Calculated properties

Q: What does DFT-HSE06 give for TaAl₂C₂ (#12) (ordered variant in Immm) (remark: doubtful: it includes the strain energy of another functional's geometry)?
A: The relative energy E_rel (reference: C2/c ordering) is 40.71 meV per atom.

Q: What does vdW-DF-cx give for InLuCl₆ (#5) (remark: doubtful: it includes the strain energy of another functional's geometry)?
A: The relative energy E_rel (reference: C2/c ordering) is 8.449 meV per atom.

Q: What does DFT-HSE06 give for NaSbTe₂ (#38) (P1-ordered, unlike-pair fraction 50%)?
A: The relative energy E_rel (reference: C2/c ordering) is 14.93 meV per atom.

Task: estimate the WC result for Pb₃SSe₂ (#12) (ordered variant in C2/m) (remark: doubtful: it includes the strain energy of another functional's geometry).
Answer: relative energy E_rel (reference: C2/c ordering) -1.322 meV per atom

Task: estimate the PET-OMAD-S (machine-learned potential) result for SbTeSe₄ (#12) (ordered variant in R-3m) (remark: doubtful: it includes the strain energy of another functional's geometry).
Answer: relative energy E_rel (reference: C2/c ordering) 5.452 meV per atom

Q: What does DFT (LDA) give for Pb₃S₂Te (#12) (ordered variant in C2/m) (remark: doubtful: it includes the strain energy of another functional's geometry)?
A: The relative energy E_rel (reference: C2/c ordering) is -10.67 meV per atom.